* monoclinic AuF3 in C2/c, monoclinic: r2SCAN+rVV10 computed minimum direct energy gap 1.41 eV
* tetragonal Cs2CdTl7 in P4mm, tetragonal: DFT (r2SCAN) mass per unit volume 8.30 g cm⁻³, energy relative to the most stable decomposition products 19 meV per atom, atomization energy per atom 1.82 eV atom⁻¹, density of states at the Fermi energy 0.51 per eV per atom
* orthorhombic Cs2TiTe3 in Cmcm, orthorhombic: DFT-PBE mass per unit volume 4.37 g cm⁻³, energy relative to the most stable decomposition products -92 meV per atom, atomization energy per atom 3.29 eV atom⁻¹
* hexagonal MnFeP: DFT (r2SCAN) mass per unit volume 6.83 g cm⁻³, energy relative to the most stable decomposition products -75 meV per atom, atomization energy per atom 4.30 eV atom⁻¹, density of states at the Fermi energy 0.26 per eV per atom